Calculated properties

At the rVV10 level, oxygen (Cmme) (remark: doubtful: it relaxed to a cell whose proportions differ from the given one's by over 8%) shows a lowest q = 0 optical phonon frequency ν_opt (minus sign if imaginary) of 108.9 1/cm.
At the DFT (PBEsol) level, MgAl2HfO6 (R3) (remark: without LO-TO splitting) shows a highest-frequency Γ mode without LO–TO splitting of 699 1/cm.